Computed values

compound, system, method, remark, isotropic ⁶⁹Ga hyperfine coupling [MHz], principal ⁶⁹Ga hyperfine value (smallest in size) [MHz], principal ⁶⁹Ga hyperfine value (middle in size) [MHz], principal ⁶⁹Ga hyperfine value (largest in size) [MHz]
a-Ga₂O₃, "Ga atom (neighbours O at 1.78, 1.88 and 1.93 Å; nearest metal Ga at 2.97 Å; 1.7 Å from the defect) with the most spin in its sphere at an O vacancy (charge +1; the missing O was bonded to 4 Ga; nearest metals Ga at 1.7 Å, Ga at 2.1 Å, Ga at 2.2 Å, Ga at 2.3 Å and Ga at 3.3 Å)", LAK on r2SCAN geometries, not checked against measurements; a learned potential made the glass; the isotropic part lacks core polarization; this form is never the stable one in HSE06, 2763, 2680, 2681, 2928